* Zr0.1Hf0.9O2 on a GaN substrate: r2SCAN with hybrid band edges (remark: a learned potential made the glass) hole barrier 1.069 eV